| Crystal | System | Functional | Remark | Excess stress per surface in the direction of the 7.17 Å cell edge (positive values tensile) [N/m] | Surface excess stress per side of the slab, at right angles to the 7.17 Å cell axis (negative if compressive) [N/m] |
|---|---|---|---|---|---|
| a free-standing (111) film of 5 cation layers cut from polar orthorhombic (Pca21) ZrO2 | polar axis c, with 4 H2O taken up on each face per 46 Å² cell | r2SCAN+rVV10 | not checked against measurements; includes the effect of the field from its faces' net charge | -0.72 | -0.09 |